Computed values

r²SCAN+rVV10 gives O1 S3 Si2 [P4̄n2] a volume of 22 Å³/atom.

Boltzmann equation in r²SCAN predicts that Ga3 La3 O12 Sc2 [Ia3̄d] (temperature: 300) has a mean lattice thermal conductivity at 300 K by the Boltzmann equation in r2SCAN of 6.78 W/(m K), a lattice thermal conductivity in r2SCAN at 300 K in the worst direction of 6.80 W/(m K), a ratio of the best direction's lattice thermal conductivity to the worst's at 300 K by the Boltzmann equation in r2SCAN of 1.00, a mean width of the phonons, as a share of their frequency, at 300 K by the Boltzmann equation in r2SCAN of 1.49 % and a share of the lattice thermal conductivity that is tunnelling between modes at 300 K by the Boltzmann equation in r2SCAN of 11.39 %.